* β-phase Si3N4(0001) at coverages of 6.0 NH2 nm⁻² and 6.0 NH nm⁻², reaction N-H* + SiHMe3 → N-SiMe3* + H2 (first ligand exchange), 1.50 nm² cell: HSE06-D3(BJ)//r2SCAN+rVV10 with a ωB97M-V cluster correction (remark: r2SCAN+rVV10 missed its lab check on barriers) reaction barrier with respect to the adsorbed initial state 1.88 eV, TS energy relative to isolated reactants 1.48 eV, backward activation energy from the adsorbed product complex 2.36 eV, overall barrier for reaction and desorption, taken as the largest uphill energy difference from any earlier to any later state 1.88 eV
* α-cristobalite SiO2(101) with a single-silanol density of 4.9 nm⁻², reaction O-SnBr3* + NH3 → O-SnBr2(NH2)* + HBr (co-reactant's ligand exchange; following O-H* + SnBr4 → O-SnBr3* + HBr; the grafted Sn is bonded to one O of the surface), 1.63 nm² cell: HSE06-D3(BJ)//r2SCAN+rVV10 (remark: r2SCAN+rVV10 missed its lab check on barriers) reaction barrier with respect to the adsorbed initial state 1.50 eV, TS energy relative to isolated reactants 0.29 eV, backward activation energy from the adsorbed product complex 0.03 eV, overall barrier for reaction and desorption, taken as the largest uphill energy difference from any earlier to any later state 1.97 eV